DFT results

| formula | symmetry | system | functional | remark | result |
|---|---|---|---|---|---|
| ScMgNO | Pbcm | at 4.5 GPa | DFT-PBEsol | doubtful | m_h* (harmonic average over directions) 0.480 m_e |
| Zn2SSe | Cm | -0.5% uniaxial strain along [100] | DFT (LDA) | - | m_h* (harmonic average over directions) 0.336 m_e |
| Al2Se3S2 | Cm | +2% uniaxial strain along [010], other dimensions held | r2SCAN+D3(BJ) | doubtful | m_h* (harmonic average over directions) 3.315 m_e |
| ScInN2 | P-3m1 | on the lattice of GaScN2 | rev-vdW-DF2 | - | m_h* (harmonic average over directions) 0.903 m_e; arithmetic mean of the Voigt and Reuss shear moduli 42.04 GPa; polycrystalline Young's modulus (Hill) 119.8 GPa; elastic stiffness c11 315.0 GPa; elastic stiffness c12 309.1 GPa |